1. Cu4LaY5 (P4/mmm): DFT-r2SCAN formation energy -0.16 eV per atom
2. AgCSc3 (I4/mcm): DFT-r2SCAN formation energy -0.47 eV per atom
3. AuC2NiV4 (P-6m2): DFT-r2SCAN formation energy -0.38 eV per atom
4. Mn3O4F2 (P1): r2SCAN+U formation energy -2.17 eV per atom